DFT results

Task: estimate the PBE result for FeNi2Ge (iron nickel germanide) [P4/mmm, no. 123] (-1% biaxial strain in the (001) plane) (remark: not the ground state).
Answer: density of states within about 0.2 eV of the Fermi level 0.724 states/eV per atom, mean Fermi velocity 2.190 10⁵ m/s, spin polarisation near the Fermi level -52.82 %, largest spin moment on one atom 2.153 μB, energy relative to the unstrained cell 2.120 meV/atom and mean in-plane stress, positive in tension -2.818 GPa